Computed values

DFT (r2SCAN) gives ScAgBi2 (P4/mmm) an absorption cross section per unit volume of a small sphere in water from 400 to 700 nm of 17 μm²/μm³ and an absorption cross section per unit volume of a small sphere in water from 700 to 1350 nm of 4.8 μm²/μm³. DFT (r2SCAN) gives Mo3NiB3 (Cmcm) an absorption cross section per unit volume of a small sphere in water from 400 to 700 nm of 12 μm²/μm³ and an absorption cross section per unit volume of a small sphere in water from 700 to 1350 nm of 3.8 μm²/μm³. DFT (r2SCAN) gives Mg2Zr3Pd3 (P63/mcm) an absorption cross section per unit volume of a small sphere in water from 400 to 700 nm of 18 μm²/μm³ and an absorption cross section per unit volume of a small sphere in water from 700 to 1350 nm of 4.7 μm²/μm³. DFT (r2SCAN) gives LiSrGa (I4/mmm) an absorption cross section per unit volume of a small sphere in water from 400 to 700 nm of 23 μm²/μm³ and an absorption cross section per unit volume of a small sphere in water from 700 to 1350 nm of 6.2 μm²/μm³.